Calculated properties

Si₃N₄ (P6₃/m, hexagonal), β-Si₃N₄-type phase, under negative hydrostatic pressure by r2SCAN -> d_min(Si–N) at peak stress (neighbor pairs of the unstrained lattice) 1.93 Å, longest Si-N distance at maximum stress among pairs that are neighbours in the undeformed lattice 2.01 Å
gaseous Si(NMe2)3(NEt2) by PBE0-D3(BJ) -> shortest Si-N distance, centre to ligand 1.722 Å, longest silicon-nitrogen distance from centre to ligand 1.725 Å, IAO partial charge of the central Si atom 1.48 e, net atomic charge of the central silicon atom by Bader partitioning 3.15 e
gaseous Si(NH2)(NMe2)⁺, doublet, cation of: amido(dimethylamido)silicon by ωB97X-D3(BJ) -> center-to-ligand d_min(Si–N) 1.649 Å, longest Si–N distance from the central atom to a ligand 1.659 Å, N–Si–N valence angle 121 °